Simulation summary

Within GGA-PBEsol, Zr$_{3}$GeO$_{8}$ in I-42m, No. 121 (+0.75% [001]/[110] shear strain) is found to have a static relative permittivity of 24.5.
Within r²SCAN, Be$_{5}$MgS$_{4}$Te$_{2}$ in P3m1, No. 156 is found to have an elastic stiffness coefficient c$_{13}$ of 33.41 GPa, an elastic stiffness coefficient c$_{33}$ of 169.7 GPa, an elastic stiffness coefficient c$_{44}$ of 33.71 GPa, a ν$_{VRH}$ of 0.254, a longitudinal sound speed in the polycrystalline material of 6.169 km/s and a transverse sound velocity v$_{t}$ of the polycrystalline aggregate of 3.542 km/s.
Within GGA-PBEsol, Rb2KAt3 in P-3m1 is found to have a mean atomic volume of 50.1 Å³ per atom.
Within GGA-PBEsol, CdHg$_{3}$SeTe$_{3}$ in R3m, No. 160 is found to have a lowest optical phonon frequency at Γ (imaginary shown as negative) of 15.29 1/cm, an orientation-averaged phonon thermal conductivity at 300 K of 0.715 W/mK, a phonon thermal conductivity perpendicular to the c-axis at 300 K of 0.681 W/mK, a κ$_{L}$ along the c axis at 300 K of 0.782 W/mK and a mean phonon thermal conductivity κ$_{ph}$ at 300 K, excluding phonon-isotope scattering of 0.716 W/mK.
Within PBEsol+D3(BJ), SrGa$_{3}$Si in I4mm, No. 107 is found to have a mean atomic volume of 19.5 Å³ per atom.
Within PET-OMAD-S (machine-learned potential), Al$_{6}$P$_{5}$As in C222, No. 21 is found to have an incompressibility of 80 GPa.
Within DFT-LDA, BaCa3Si8 in R32 (remark: doubtful: it includes the strain energy of another functional's geometry) is found to have a BaSi$_{2}$–CaSi$_{2}$ mixing energy (P4332 endmembers as reference) of 8.950 meV per atom.
HfZrSe$_{2}$Te$_{2}$ in P2/m, No. 10 was studied in r2SCAN+D3(BJ)+SOC, where its N(E) within ~0.2 eV of E$_{F}$ equals 0.130 states/eV per atom.